Simulation summary

When interstitial lithium at the basal 90° Shockley partial with an silicon core in silicon carbide (SiC) [P63mc] (4H polytype, Burgers vector 1/3⟨1-100⟩, line along ⟨11-20⟩, glide plane (0001), core structure: glide set, with the double-period reconstruction, one defect per 12.3 Å of line) is calculated with HSE06 on r²SCAN geometries (remark: the same calculation in r2SCAN missed its lab check in Si), the binding energy to the dislocation in charge state +1 (positive = attractive) is 0.52 eV.
When a Si atom (bonded to 2 H and 2 N, and to 2 Ni of the surface) of intact adsorbed SiH2(NHtBu)2 on bare NiSi(010), in the setting Pnma, whose b is the shortest axis (coverage 0.44 per nm²) is calculated with r²SCAN on r²SCAN+rVV10 geometries (remark: the thin slab distorts; the surface is metastable, as it has a lower form), the Bader effective charge of silicon in the ground state is 2.49 e, the final-state Bader charge of Si, including the core-hole charge is 1.59 e and the change in adsorbate Bader electron population from the ground state to the core-hole state (overestimates electron transfer) is 0.92.
We ran DD-r²SCAN on a pair made of a substitutional carbon impurity at the oxygen site and an oxygen monovacancy (C_O–V_O) in monoclinic gallium(III) oxide (3-fold Ga-coordinated O site (mean distance 1.91 Å) and 4-fold Ga-coordinated O site (mean distance 2.01 Å), total magnetic moment 1 μB for q = +1 and 0 μB for q = 0, metastable configuration for q = 0) (remark: one charge is never the lowest (negative U); such values missed their lab check) and found that its vertical photoionization energy for electron emission from charge state 0 is 2.31 eV.
We ran HSE06 on r²SCAN geometries on an In atom (bonded to 6 O; to 5 O without the defect; 3.43 Å from the defect) at interstitial H (charge -1; as H on metal; nearest metals Zn at 1.6 Å, In at 1.9 Å, In at 2.8 Å, Ga at 3.1 Å and In at 3.4 Å) in amorphous multicomponent oxide with In, Ga and Zn cations in a mole ratio of 3:2:1 (remark: such values missed their lab check, which had only other elements; a learned potential made the glass; usually not the lowest form at this charge; includes a lasting rearrangement of the glass) and found that its ¹¹⁵In NQCC (C_Q) is -163 MHz.
When a substitutional potassium impurity at the scandium site (K_Sc) in scandium trialuminide (Al3Sc) [Pm-3m] is calculated with optB86b-vdW on r²SCAN geometries (remark: not checked against measurements), the heat of solution of potassium (references: bulk K and bulk Sc) is 3.71 eV.
When the wet-etch intermediate for aqueous cleavage of the Si-N bond in Si(OH)3-NHSiH3, a cluster representing silicon nitride, by H3PO4 (1 further explicit water, etchant at 1 mol/L, associative path; at this point: adduct) is calculated with B3LYP-D4/C-PCM, the silicon–nitrogen separation along the bond to the leaving group is 1.980 Å.
We ran HSE06 + transition-state theory with r²SCAN prefactors on interstitial H in amorphous In-Zn oxide (In:Zn = 2:1) (168-atom sample no. 4) (remark: a learned potential made the glass; the activation energy is too high, to judge by measurements) and found that its Arrhenius E_a of defect diffusivity D, charge +1, 100–400 °C is 1.13 eV and its base-10 logarithm of the diffusivity prefactor D_0 in cm²/s in the +1 charge state, 100–400 °C is -2.2.
We ran r²SCAN+rVV10 on rev-vdW-DF2 geometries on an ordered monolayer of the phosphonic acid C18H39O3P (R-PO(OH)2 → RPO3* + H2, R = octadecyl) on clean Ir(111) (coverage 4.49 molecules nm⁻², 2 per surface cell) (remark: not checked against measurements) and found that its work function of the unfunctionalized surface is 5.64 eV.